| compound | space group | case | theory | remark | result |
|---|---|---|---|---|---|
| amorphous Al2O3 film with W(110) top and bottom electrodes and 6.2 × 10¹⁴ cm⁻² of extra oxygen | - | O atom (bonded to 4 Al at 1.77 to 2.22 Å; 5.4 Å into the amorphous Al2O3 from the electrode's outer plane) in a stack | r2SCAN ΔSCF | atoms' shifts narrowly missed their lab check; one small model of the interface; the stack has a lower, rebuilt form; the shift's zero is unsure by a few tenths of an eV | O 1s core-level shift with respect to the mean binding energy in a-Al2O3 3–5.5 Å from the metal -0.10 eV |
| rs-AlN doped with 8.33 cation% Hf and 8.33 anion% C | - | zero external stress, random alloy modelled by one Al44Hf4C4N44 SQS | r2SCAN+rVV10 | this method missed its lab check | relative energy with respect to the wurtzite phase 297.8 meV per formula unit |
| In 6-atom cluster on dimerized Si(100)-(2×1) carrying a single H on every dimer atom | - | lowest-energy isomer identified, without surface reaction | HSE06+D3(BJ)//r2SCAN+rVV10 | the same calculation in r2SCAN+rVV10 missed its lab check; a larger cell may hold a lower, longer shape; rests on an intact structure that is metastable against reacting with the surface; the program warned about an electronic state | island binding energy per atom with respect to well-separated adatoms (> 0 if bound) 0.49 eV |
| amorphous multicomponent oxide with In, Ga and Zn cations in a mole ratio of 2:2:1 | - | O atom (bonded to 2 In and 1 Ga at 1.94 to 2.11 Å), melt-quench model no. 8, without defects | r2SCAN meta-GGA | such values missed their lab check; a learned potential made the glass | C_Q(¹⁷O) 3.08 MHz; quadrupole asymmetry parameter η 0.61 |
| O vacancy near the amorphous SiO2/amorphous InGaZnO4 interface | - | 0.7 Å from interface 2 in a-InGaZnO4, coordinated by 1 In, 1 Si and 1 Zn | HSE06 hybrid DFT | one site in one model; one charge is only metastable; the glass itself may hold the carrier; a lower structure may be missing; this method missed its lab check | +2/0 trap level above the valence band edge of amorphous SiO2 4.37 eV; trap level (+2/0) below E_C of a-SiO2 3.10 eV |
| single Ag atom on freestanding 1T-PtS2 monolayer with one S vacancy in the top S layer | - | adatom site after deposition from below | r2SCAN+rVV10 | this method missed its lab check | height relative to the layer mid-plane (negative below) -2.57 Å |
| bare Ru(0001) | - | C atom (bonded to N and 2 C) of intact adsorbed aniline, coverage 0.99 per nm² | r2SCAN+rVV10 | - | bond distance R(C–N) 1.41 Å; d_C-C 1.43 Å; perpendicular height above the outermost heavy atom of the adsorbate-free substrate 2.1 Å |
| amorphous In-Ga-Zn oxide (In:Ga:Zn = 3:1:2) | - | In atom (neighbours O at 2.03, 2.24, 2.25 and 2.28 Å; H at 1.74 Å; nearest metal Zn at 2.99 Å; 1.74 Å from the defect) at interstitial H (charge -1; as H on metal; nearest metals In at 1.7 Å, Zn at 2.4 Å, Zn at 2.4 Å, Zn at 2.5 Å and In at 2.8 Å) | HSE06 on r2SCAN geometries | such values missed their lab check, which had only other elements; a learned potential made the glass; usually not the lowest form at this charge | quadrupole coupling constant C_Q of ¹¹⁵In -439 MHz; quadrupole asymmetry parameter η 0.35 |
| Nb vacancy on Si-terminated C40 NbSi2(10-11) | - | ideal bulk-truncated surface | RPBE | not checked against measurements; its lowest form is Si vacancy plus Nb vacancy plus Si adatom; may depend on the cell's size; may not be converged with the cell's size; uses lower magnetic states in which it wasn't relaxed; another, rearranged cut of this plane is lower; this ideal face wouldn't be stable in equilibrium | effective formation energy with chemical potentials set by the stoichiometric bulk crystal at 300 °C 0.23 eV |
| fluorine on oxygen's site in a stack of monoclinic HfO2(001) sandwiched between TiN(111) electrodes | - | distance to the outermost electrode plane 2.2 Å, interface 1, neighbours: 2 Hf, 1 Ti, sheet density 6.3×10¹³ cm⁻² | r2SCAN meta-GGA | one site in one model; not checked against measurements | E_f at the electrode's E_F (F2 and O2 molecule references) 0.73 eV |
| HF-adsorbed hydroxylated wurtzite ZnO(0001) slab with 5.6 bridging OH/nm² | - | coverage 0.92 per nm², reacted: split into F (on Zn) and H (on O), 1 F-H bond opened | r2SCAN+rVV10 | not checked against measurements; the slab has an unscreened polarization field; other products may be lower | adsorption energy with surface reaction, referenced to the gas-phase molecule (exothermic negative) -1.71 eV |
| clean (111) surface of copper | - | reaction AlMe2(OiPr) → AlMe(OiPr)* + Me* (AlMe2(OiPr) = isopropoxodimethylaluminium) at a full inhibitor layer of butanethiol (bound by BuSH → C4H9S* + ½ H2; 6.1 per nm²), 1.48 nm² supercell, gas pressure 10 Pa | transition-state theory on rev-vdW-DF2//r2SCAN+rVV10 | not checked against measurements; from a constrained structure, not a true saddle; the inhibitors move aside, over an unknown barrier; with estimated vibrations | log k (base 10, k in s⁻¹) for the surface reaction from the adsorbed state at 250 °C -34.2 |
| breaking of the Zr-O bond in a cluster model of ZrO2, Zr(OH)2F-OZr(OH)3, on reaction with HF in the aqueous phase | - | 3 further explicit waters, etchant at 1 mol/L, a second alternative to the lowest path found, a path on which the metal first binds the new group | PBE0-D3(BJ)/SMD//B3LYP-D4 | this method missed its lab check; the metal has fewer neighbors than in many solids, so may react far more easily than its film; the metal may hold too few waters; ωB97M-V's barriers on metals are below measured ones; forms with a further bridge, which can be much lower, were left out | Δ‡G at 25 °C (greatest increase from the reactants or any preceding local minimum) 43.0 kJ/mol |
| adsorbed H2O on clean RuO2(110) | - | coverage 0.85 × 10¹⁴ cm⁻², molecular state | rev-vdW-DF2 | the same calculation in r2SCAN+rVV10 missed its lab check | electronic adsorption energy ΔE_ads, exothermic negative -1.31 eV |
| TiCpCl3 adsorbed on N/Ti-terminated TiN(100) | - | - | detailed balance with unit sticking on optB88-vdW//rev-vdW-DF2 | the same calculation in rev-vdW-DF2 missed its lab check on binding energies | log₁₀ of the desorption rate coefficient in s⁻¹ at 200 °C -5.3; log₁₀ of the desorption rate coefficient in s⁻¹ at 300 °C -1.4; log₁₀ of the desorption rate coefficient in s⁻¹ at 400 °C 1.2 |
| gaseous CF3SH⁺ | - | doublet, cation of: trifluoromethanethiol | ωB97X-D3(BJ) | - | Hirshfeld charge per F atom 0.00 e; C Hirshfeld charge 0.28 e; net charge on the SH group from Hirshfeld population analysis 0.72 e; Hirshfeld spin population on each F atom 0.00; C Hirshfeld spin population 0.02; Hirshfeld ρ_s(SH group) 0.95 |
| β-Si3N4(0001) with 6.0 F and 6.0 NH per nm² | - | reaction Si* + F* + Hhfac(g) → Si(hfac)* + HF(g) at a top Si atom (originally bonded to 3 N and 1 F), 1.50 nm² cell | RPBE//r2SCAN+rVV10 | not checked against measurements | ligand uptake energy (negative = exothermic) 1.64 eV |
| vitreous ZrSiO4 | - | one He atom | r2SCAN on r2SCAN+rVV10 geometries | not checked against measurements; a learned potential made the glass | solution energy E_sol at the lowest-energy site (gas-phase reference, negative = bound, median over 5 simulation cells) 0.06 eV |
| amorphous multicomponent oxide with In, Ga and Zn cations in a mole ratio of 1:3:2 | - | O vacancy (charge +1; the missing O was bonded to 2 Ga and 1 Zn; nearest metals Ga at 1.8 Å, Ga at 1.9 Å, Zn at 2.7 Å, Ga at 3.5 Å and Zn at 3.6 Å) | r2SCAN meta-GGA | not checked against measurements; a learned potential made the glass; this form is never the stable one in HSE06 | second-moment width √M_2 of the full In, Ga and H ESR hyperfine envelope 50.7 mT; standard deviation σ of the entire In, Ga and H hyperfine pattern in ESR after removing the nucleus with the largest contribution 33.6 mT; unpaired-spin participation ratio relative to the cell size (about 170 atoms) 0.048 |
| the C11b MoSi2(110) / one sheet of graphene / C11b MoSi2(110) junction | - | listed from the bottom up, matched at 4:13:4 surface cells, strained by up to 1.1%, each crystal's close-packed rows turned from the last one's by 16° then 16°, taking the sheet's zigzag rows | r2SCAN+rVV10 | an idealized interface | interlayer spacing (between the graphene and the upper MoSi2) 3.30 Å; shortest C-Si distance (between the graphene and the upper MoSi2) 3.29 Å; shortest C-Mo distance (between the graphene and the upper MoSi2) 3.27 Å |
| [1-10] asymmetric tilt boundary Σ3(22-1)/(001) in BCC Ta | - | - | r2SCAN meta-GGA | - | minimum Ta-Ta distance 2.55 Å |
| a 4-layer stack of H-MoTe2 in AbA CaC BcB CbC stacking | - | sites lettered from the bottom, anions in capitals | optB86b-vdW | not checked against measurements | a (fixed at the monolayer value) 3.518 Å; interlayer binding energy per interface 25.30 meV/Å²; potential step ΔV (upper minus lower vacuum) 113.5 mV; out-of-plane 2D polarization (positive upward) 1.005 pC/m |
| Y+Ta co-substituted ZrO2 with the tetragonal P42/nmc structure (cation-site fractions: 12.5% Y, 12.5% Ta) | - | zero external stress, random alloy modelled by one Zr24Y4Ta4O64 SQS | HSE06 on r2SCAN+rVV10 geometries | not checked against measurements | offset of the highest occupied level from that of the polar Pca2_1 phase, aligned at the anions -0.12 eV; CBM position referenced to the CBM of the polar Pca21 phase, using anion alignment 0.08 eV |
| 4H-SiC | - | Rh at an interstitial site, spin-polarized, total moment 0 μB at charge state +3 and 1 μB at charge state +2 | HISS | such values missed their lab check | FWHM at 0 K of the luminescence from electron capture by a centre of charge +3 0.38 eV |
| Si3N4-on-GaN heterostructure with (1-100) substrate orientation | - | N atom (bonded to 3 Si at 1.75 to 1.79 Å; 4.7 Å into the amorphous Si3N4 from the interface) in a stack | PBEsol ΔSCF on HSE06 geometries | atoms' shifts narrowly missed their lab check; one small model of the interface; includes this model's interface dipole | ΔE_B(N 1s) referenced to the average line position inside the GaN -0.15 eV; initial-state N 1s binding-energy shift with respect to the average line position in the GaN interior -0.81 eV; electronic relaxation contribution to the N 1s BE shift from the average over interior nitrogen atoms of the GaN 0.66 eV |
| clean (110) surface of tungsten | - | full inhibitor layer of 1,3-dimethylimidazol-2-ylidene (bound by IMe → C5H7N2* + ½ H2), surface cell area 1.48 nm², 3.4 molecules nm⁻² | r2SCAN+rVV10 | the full layer is bonded otherwise than a lone molecule | largest opening diameter after removal of the most weakly bound molecule 4.3 Å; projected vdW area of the molecules per unit surface area, overlaps counted once 0.92; largest gap diameter 1.5 Å; average elevation of the molecules' outermost atoms above the surface 5.3 Å |
| ScAl7N8 | No. 8 | Re-on-Sc substitution, atomically ordered alloy | r2SCAN meta-GGA | the spin is unsure | Re site-projected magnetic moment inside the PAW augmentation sphere, defect charge +3 0.73 μB; Re site-projected magnetic moment inside the PAW augmentation sphere, defect charge +2 1.51 μB; Re site-projected magnetic moment inside the PAW augmentation sphere, defect charge +1 0.80 μB |
| gaseous ClCO | - | name: chloroformyl radical | r2SCAN-D4//ωB97X-D3(BJ) | not checked against measurements | vertical IE 10.28 eV; vertical electron affinity 1.27 eV; adiabatic electron affinity for forming the anion as weakly bound fragments 3.00 eV; vertical detachment energy of the anion (weakly bound fragments) 3.74 eV |
| cyclo[C(CHCH3)CHCHCHCH]_ad + O_ad → cyclo[C(CHCH2)CHCHCHCH]_ad + OH_ad on the (211) surface of Rh | - | - | RPBE//rev-vdW-DF2 | not checked against measurements | reaction energy with each species adsorbed separately -0.48 eV |
| Pt5AgSi | No. 123 | - | RPBE | not checked against measurements | (ρ₀λ)_a, constant mean free path 8.60 ×10⁻¹⁶ Ω m²; resistivity–mean free path product for transport along c, constant-λ approximation 8.60 ×10⁻¹⁶ Ω m²; product of bulk resistivity and electron mean free path, averaged over current directions, with constant mean free path 8.60 ×10⁻¹⁶ Ω m² |
| gas-phase dissociative electron attachment e⁻ + n-C5H12 → CH3CH2CH2CH2CH2 + H⁻ | - | parent molecule: pentane | r2SCAN-D4//ωB97X-D3(BJ) | not checked against measurements | reaction threshold energy from thermochemistry at 0 K 3.39 eV |
| w-AlN:(Zn,O) with Zn substituting 2.08% of cations and O substituting 2.08% of anions | - | zero external stress, random alloy modelled by one Al47ZnN47O SQS | r2SCAN+rVV10 | - | density 3.341 g/cm³; effective polar phonon frequency (⊥ c) 671 1/cm; effective polar phonon frequency for E ∥ c 617 1/cm |